Simulation summary

Ru(0001), with a quarter layer of O in hcp hollows (2×2), MoF6 adsorbed, 1.01 nm² cell by optB88-vdW//r²SCAN+rVV10 (remark: not checked against measurements) → E_ads of the molecule (negative = bound) -0.80 eV
a-HfO2 with an OH site density of 6.7 sites/nm², (cyclopentadienyl)tris(dimethylamido)hafnium adsorbed on a full inhibitor layer of 1,3-dimethylimidazol-2-ylidene (bound by IMe + H* → C5H9N2*; 0.8 per nm²), 1.19 nm² cell by r²SCAN+rVV10 (remark: not checked against measurements; it binds more strongly between the inhibitors; one patch of a glass that a learned potential made) → E_ads of the molecule (negative = bound) -1.37 eV
a 5-layer stack of BN in Ab Bc Cb Bc Ca stacking, sites lettered from the bottom, anions in capitals by HSE06 on r²SCAN+rVV10 geometries (remark: not checked against measurements) → conduction band minimum at M relative to the top vacuum level -0.925 eV, fraction of the CBM probability density in layer 1 from the bottom 7 %, fraction of the CBM probability density in layer 2 from the bottom 25 %, fraction of the CBM probability density in layer 3 from the bottom 40 %, fraction of the CBM probability density in layer 4 from the bottom 22 %, fraction of the CBM probability density in layer 5 from the bottom 6 %
gaseous HfBr2, name: hafnium dibromide by ωB97M-V//ωB97X-D3(BJ) → Hf 5d weight in the excess-electron MO of the relaxed anion 89 %, Hf 6s weight in the excess-electron MO of the relaxed anion 5 %, excess-electron MO fraction outside the free atoms' occupied AO shells (optimized anion) 6 %, r_rms (added-electron orbital, anion at its optimized geometry) 1.5 angstrom
Hf0.5Zr0.5O2 in the monoclinic P21/c phase with cation-site fractions of 6.25% Gd and 3.12% Ce and a compensating O-site vacancy fraction of 1.56%, stress-free, one quasi-random Zr15Hf14Gd2CeO63 cell by r2SCAN meta-GGA (remark: not checked against measurements) → shortest pseudocubic lattice parameter 5.188 angstrom, length of the middle pseudocubic axis 5.220 angstrom, largest pseudocubic lattice parameter 5.360 angstrom
cristobalite-like GeSe2 [I-42d], interstitial P, with the pure elements as reservoirs by HSE06 hybrid DFT (remark: a lower state may be missing; not checked against measurements) → midgap formation energy 2.03 eV, ground-state defect charge for EF − EV = Eg/2 -1 e, defect formation energy of the +1 charge state for EF at the valence band edge 1.28 eV, defect formation energy of the 0 charge state for EF at the valence band edge 2.14 eV, defect formation energy of the -1 charge state for EF at the valence band edge 3.27 eV
EI fragmentation SeI + e⁻ → I⁺ + Se + 2e⁻ in the gas phase by B2GP-PLYP-D3(BJ)//ωB97X-D3(BJ) (remark: not checked against measurements) → thermochemical threshold Eth(0 K) 12.20 eV
clean (110) surface of tungsten, C atom (bonded to 3 C and Ru; one of 2 alike) of intact adsorbed tricarbonyl(2,3-dimethylbutadiene)ruthenium, coverage 0.88 per nm² by RPBE ΔSCF on r²SCAN+rVV10 geometries (remark: not checked against measurements; at best metastable, as a reacted form is lower; a charge-transfer final state, so the main line may lie higher) → core-level C 1s binding-energy shift (relative to C bonded to 3 C and Ru in gaseous Ru(dmbd)(CO)3, after adding the adsorbate-free surface's work function) -1.25 eV
amorphous 3:1:2 indium-gallium-zinc oxide, O atom (bonded to 3 In and 1 Zn at 1.97 to 2.31 Å), defect-free, quenched sample 1 by HSE06 on r²SCAN geometries (remark: such values missed their lab check; a learned potential made the glass) → C_Q(¹⁷O) 3.41 MHz
amorphous 2:2:1 indium-gallium-zinc oxide, O atom (bonded to 1 In, 1 Ga and 1 Zn at 1.83 to 2.19 Å), defect-free, quenched sample 1 by LAK on r²SCAN geometries (remark: such values missed their lab check; a learned potential made the glass; the sign means little, as η is near 1) → C_Q(¹⁷O) 4.86 MHz
zinc–thallium neutral-atom pair in isolation, lowest electronic state found, positive if the Tl end is positive by scalar-relativistic r²SCAN → μ at 0.8 Å separation -1.08 D, μ at 0.9 Å separation -0.04 D, μ at 1 Å separation 0.00 D, μ at 1.1 Å separation -0.39 D, μ at 1.2 Å separation -0.20 D, μ at 1.3 Å separation -0.03 D
amorphous InGaZnO4 with 6.9 OH per nm², O atom (bonded to H and C; donating an H bond to O) of intact adsorbed hexafluoroacetylacetone (enol), coverage 0.86 per nm² by HSE06 ΔSCF on r²SCAN+rVV10 geometries (remark: not checked against measurements; one small patch, and a learned potential made the glass; the surface is metastable, as it has a lower form; at best metastable, as a reacted form is lower; a bond of the surface opens) → core-level O 1s binding-energy shift (relative to O bonded to H and C in gaseous Hhfac) -2.48 eV
Σ3 [1-10] asymmetric tilt grain boundary with (77-5)/(-1 -1 11) boundary planes in fcc Ir by r2SCAN meta-GGA → maximum interstitial hole radius (hole center to nearest nucleus) 2.10 angstrom
gas-phase reaction Mo(Me-amd)3 + NH3 → Mo(NH2)(Me-amd)2 + HMe-amd, Me-amd: N,N'-dimethylacetamidinato by transition-state theory on PBE0-D3(BJ) (remark: not checked against measurements; the saddle lies below the separated products; a ground state's spin is unsure; the reactants first form a complex; the barrier from the reactants' complex may be much higher) → log10 of the pseudo-first-order rate coefficient (s⁻¹) at 200 °C under 100 Pa of the co-reactant -1.7, log10 of the pseudo-first-order rate coefficient (s⁻¹) at 300 °C under 100 Pa of the co-reactant 0.3, log10 of the pseudo-first-order rate coefficient (s⁻¹) at 400 °C under 100 Pa of the co-reactant 1.6
3C-SiC [F-43m], vacancy of Si, net spin 2 μB at charge 0 and 3 μB at charge -1, in a metastable form at charge 0 by HSE06 + one-dimensional multiphonon theory (remark: may be a broken-symmetry spin state; other routes probably dominate; depends on where the coupling is taken; such values missed their lab check badly, and real capture can be far faster) → direct multiphonon-emission cross section for conduction-band electron capture at room temperature, q = 0 2e-20 cm², direct multiphonon-emission cross section for conduction-band electron capture at 150 K, q = 0 1.9e-20 cm², direct multiphonon-emission cross section for conduction-band electron capture at 450 K, q = 0 2.9e-20 cm², electron capture coefficient Cn at room temperature by direct multiphonon capture, initial charge state 0 4.1e-13 cm³/s, thermal activation energy of σn near 300 K, electron capture at q = 0 0.01 eV
gaseous [IrCl(CO)2]2 by PBE0-D3(BJ) → Ir-Cl bond distance, center to ligand 2.385 angstrom, Ir-C bond distance, center to ligand 1.831 angstrom, partial charge on the central Ir from IAO population analysis 0.38 e, QTAIM atomic charge q(Ir) at the central atom 0.66 e, r(M···M) between the two central atoms 3.571 angstrom
the aqueous cleavage of the As-O bond of As(OH)2-OAs(OH)2 (a cluster model of the native oxide of a III-V compound of As) by acid hydrolysis with H3O⁺, 3 further explicit waters, etchant at 1 mol/L, associative path by ωB97M-V/C-PCM//B3LYP-D4 (remark: this method missed its lab check; in ωB97M-V/SMD it lies below a neighboring minimum, so is no barrier from that side; probably too high, as the hydronium must stay beside the bond) → activation free energy from the separated reactants to the first transition state (As–O bond formation) at 25 °C 82.7 kJ/mol, Gibbs free energy of TS2 (As–O bond cleavage with H transfer) relative to the separated reactants at 25 °C 65.6 kJ/mol
rutile tin dioxide [#136], Ta on the Sn site, charge +1, no free-carrier scattering, averaged over directions by r²SCAN + T-matrix and Boltzmann transport (remark: this method missed its lab check on dopants that give free carriers; the defect's scattering is probably a little low) → lattice thermal conductivity at room temperature for a defect concentration of 1 × 10¹⁷ cm⁻³ 47.1 W m⁻¹ K⁻¹, lattice thermal conductivity (LTC) with 1 × 10^18 defects/cm^3 at room temperature 47.0 W m⁻¹ K⁻¹, lattice thermal conductivity at room temperature for a defect concentration of 1 × 10¹⁹ cm⁻³ 45.5 W m⁻¹ K⁻¹, kph (300 K, defect conc. 1e20 cm⁻³) 37.1 W m⁻¹ K⁻¹, kL (300 K, defect conc. 1e21 cm⁻³) 20.1 W m⁻¹ K⁻¹
titanium trialuminide (Al3Ti) [#139], Ru on the Al site, the 4d Al site, D022 structure by PBEsol + defect scattering theory (remark: not checked against measurements) → average residual resistivity per at.% over crystal directions, dilute limit 46.1 μΩ cm per at.%
HN(CH3)2 adsorbed on the Al/Sc-terminated Al3Sc(111) surface by detailed balance with unit sticking on r²SCAN+rVV10//rev-vdW-DF2 (remark: the same calculation in rev-vdW-DF2 missed its lab check on binding energies) → log10 k_des(200 °C) in s⁻¹ 4.5, log10 k_des(300 °C) in s⁻¹ 6.6, log10 k_des(400 °C) in s⁻¹ 8.0
hydroxylated wz-ZnO(0001) (5.6 μ-OH nm⁻²), surface Zn atom (bonded to 4 O; 1.3 Å below the adsorbate-free surface's top heavy atom; one of 2 alike) beside intact adsorbed acetic acid, coverage 0.92 per nm² by r²SCAN ΔSCF on r²SCAN+rVV10 geometries (remark: the slab has an unscreened polarization field; the slab's own field lowers the top's lines by roughly 0.2 eV against the substrate's; at best metastable, as a reacted form is lower; a bond of the surface opens) → Zn 2p3/2 core-level shift with respect to the substrate line 0.41 eV, initial-state component of the Zn 2p3/2 binding energy shift with respect to the substrate line 0.20 eV
gas-phase dissociation TiCpCl3⁻ → TiCl3⁻ + Cp by ωB97M-V//ωB97X-D3(BJ) (remark: not checked against measurements) → fragmentation energy at 0 K 3.18 eV
CaF2 [Fm-3m], fluorite-type structure, in tension along [111], other stresses relaxed by r2SCAN meta-GGA (remark: past the first instability in r2SCAN) → length of the most stretched Ca–F bond at 12.5% tensile strain 2.636 angstrom, length of the most stretched Ca–F bond at 15% tensile strain 2.703 angstrom, length of the most stretched Ca–F bond at 17.5% tensile strain 2.773 angstrom, length of the most stretched Ca–F bond at 20% tensile strain 2.844 angstrom
α-cristobalite SiO2(101) with OSi(CH3)3 and OH surface densities of 2.4 and 2.4 nm⁻², respectively, band of the symmetric Si-C stretch of CH3 bonded to Si (mixed with the motion of the slab's own bonds; 4 modes per cell), 1.6 nm² cell by rev-vdW-DF2 (remark: such values missed their lab check in r2SCAN+rVV10; one of several forms of this termination; less sure, as it couples to atoms that were held) → intensity-weighted mean harmonic frequency 582 cm⁻¹